bare Mo(110), H2 adsorbed on a full inhibitor layer of benzenethiol (bound by PhSH → C6H5* + S* + ½ H2; 2.0 per nm²), 1.54 nm² cell by transition-state theory on rev-vdW-DF2//r²SCAN+rVV10 (remark: r2SCAN+rVV10 missed its lab check on layers' densities and losses) => base-10 logarithm of the rate constant for desorption of the intact molecule in s⁻¹ at 150 °C 12.9, base-10 logarithm of the rate constant for desorption of the intact molecule in s⁻¹ at 250 °C 12.9, base-10 logarithm of the rate constant for desorption of the intact molecule in s⁻¹ at 350 °C 12.8, base-10 logarithm of the rate constant for desorption of the intact molecule in s⁻¹ at 450 °C 12.8
gaseous GaMe2(nPr)⁺, doublet, cation of: dimethyl(propyl)gallium by ωB97X-D3(BJ) => shortest central atom–ligand distance d(Ga–C) 1.926 Å, longest Ga(center)–C(ligand) distance 2.304 Å, smallest C–Ga–C bond angle 103 deg, maximum C–Ga–C valence angle 154 deg
gaseous RhF(OH), name: fluoro(hydroxo)rhodium by ωB97X-D3(BJ) => zero-point energy 0.376 eV
Ca/Zr co-doped rocksalt Al<sub>0.75</sub>Sc<sub>0.25</sub>N with 2.08% Ca and 2.08% Zr on the cation sites, zero external stress, random alloy modelled by one Al<sub>34</sub>Sc<sub>12</sub>ZrCaN<sub>48</sub> SQS by r2SCAN (remark: the same calculation in r2SCAN+rVV10 missed its lab check) => relative energy with respect to the wurtzite phase 211.5 meV per formula unit
gas-phase dissociative ionization e⁻ + InMe3(NCMe) → InMe3 + MeCN⁺ + 2 e⁻, NCMe: acetonitrile by ωB97M-V//ωB97X-D3(BJ) (remark: not checked against measurements) => thermochemical onset at 0 K 12.32 eV
amorphous In-Zn oxide (In:Zn = 1:2), Zn atom (bonded to 3 O; to 4 O without the defect; 2.56 Å from the defect) at an O vacancy (charge 0; the missing O was bonded to 1 In and 3 Zn; nearest metals In at 1.9 Å, Zn at 2.0 Å, Zn at 2.5 Å, Zn at 2.6 Å and Zn at 3.3 Å) by r2SCAN (remark: not checked against measurements; a learned potential made the glass; the structure isn't a minimum in HSE06; includes a lasting rearrangement of the glass; with the core hole its sign may differ) => initial-state Zn 1s core-level shift (CLS) from the mean Zn binding energy in the defect-free film 0.78 eV, Zn 1s binding energy shift in the initial-state approximation, relative to the same atom without the defect 0.61 eV
amorphous InGaZnO4 of low density (5.24 g/cm³), O atom (bonded to 1 In and 3 Zn; 3.66 Å from the defect) at an O vacancy holding one H (charge -1; as H on metal; the missing O was bonded to 1 In, 1 Ga and 1 Zn; nearest metals Zn at 1.5 Å, Ga at 1.9 Å, In at 2.2 Å, Zn at 2.7 Å and In at 3.1 Å) by r2SCAN (remark: such values missed their lab check; a learned potential made the glass; metals trap two of the electrons, and in HSE06 such forms are almost never as stable as charge +1) => electric quadrupole coupling constant C_Q of the O-17 nucleus 2.55 MHz, quadrupolar asymmetry 0.39
monoclinic HfO<sub>2</sub>, Be incorporated on the Hf sublattice (BeHf), total magnetization (μB): 1 for q = -1, 0 for q = -2 by HSE06 (remark: it has rearranged away from the named sites; one charge is never the lowest (negative U); such values missed their lab check) => effective phonon energy ħΩ in charge state -1, along the -1/-2 configuration coordinate 28 meV, E<sub>rel</sub> (q = -2, from the q = -1 geometry) 1.50 eV, Huang–Rhys factor on the q = -2 potential energy surface, starting from the q = -1 structure 41, effective phonon energy ħΩ in charge state -2, along the -1/-2 configuration coordinate 32 meV, emission bandwidth at 0 K for electron capture by a center of charge -1 0.60 eV
cubic Rh (space group Fm-3m), hafnium impurity atoms dissolved by r2SCAN (remark: this method missed its lab check on differences between solutes) => equilibrium vacancy-mechanism diffusion activation energy Q, measured from its lowest-energy site 3.56 eV
the reaction CH3CHCH* → CH3CCH* + H* on Ni-terminated δ-Ni2Si(100) (axes b < a < c) by optB88-vdW//rev-vdW-DF2 (remark: the same calculation in rev-vdW-DF2 missed its lab check) => forward barrier E<sub>a</sub>,fwd, referenced to the adsorbed reactant 1.16 eV
SiO<sub>2</sub> with an amorphous structure, one triplet O2 molecule, at one cell's bottleneck, in a ring of 7 Si and 7 O atoms, centred 2.25 Å from the nearest atom of the undisturbed glass, closest contact O to O 2.52 Å, at the transition state by r²SCAN+rVV10 (remark: a learned potential made the glass; the search can miss sites where the gas takes an electron or reacts) => highest harmonic eigenfrequency of the guest with the glass immobilised 1630 cm⁻¹, 2nd highest harmonic frequency of the guest (host atoms fixed) 250 cm⁻¹, 3rd highest harmonic frequency of the guest (host atoms fixed) 230 cm⁻¹, guest harm. vib. freq. (4th highest, glass fixed) 200 cm⁻¹, guest harm. vib. freq. (5th highest, glass fixed) 180 cm⁻¹
gas-phase reaction HfCp2Cl2 + Si(O)(OSiH3)2 → Hf(OSiCl(OSiH3)2)Cp2Cl, second reactant: a molecular model of a silanone, which is an Si=O; surface modeled: silica by ωB97X-D3(BJ) => r(Hf–Cl) of the reacting bond in the first reactant 2.41 Å, Mayer bond index for the Hf-Cl bond that reacts in the first reactant 1.03, Hirshfeld atomic charge on hafnium in reactant 1 0.51 e
anatase polymorph of TiO<sub>2</sub> with substitution of 2 Ti by P and 2 O by N in every 8 formula units, most stable configuration found, fully relaxed cell, P21 symmetry, ideal anatase axes with a ≤ b by LDA (remark: the same calculation in PBEsol on the r2SCAN+rVV10 structure missed its lab check) => high-frequency dielectric constant along a 6.00, bb component of the electronic dielectric tensor 6.00, electronic (ion-clamped) permittivity along c 5.30
HfBr4 adsorbed on bare α-MoO3(010), coverage 0.77 per nm², intact by ωB97M-V//r²SCAN+rVV10 (remark: not checked against measurements) => adsorption energy, defined as E(adsorbate/surface) − E(surface) − E(free adsorbate) -0.58 eV
Bi single atom on freestanding graphene with a V<sub>6</sub> hole (one C6 ring removed) edged by 6 substitutional N atoms, where the atom settles on the sheet by r²SCAN+rVV10 => QTAIM charge of Bi 1.12 e, Hirshfeld magnetic moment of Bi 0.00 μ_B, spin moment of the whole cell (N↑ − N↓) 0 μ_B, shortest bismuth–nitrogen distance 2.38 Å
hafnon (HfSiO<sub>4</sub>), defect pair of N incorporated on the O sublattice and a vacant O site (NO–VO), charge 0, spin 1/2, about Cs symmetry, nucleus: Si with 1 N at 1.63 Å and 2 O at 1.64 Å, with the most spin by PBEsol on HSE06 geometries (remark: this charge is never the stable one; the isotropic part lacks core polarization) => ²⁹Si isotropic hyperfine coupling constant -269 MHz, axial component b of the ²⁹Si hyperfine tensor (A∥ = a + 2b) -33.0 MHz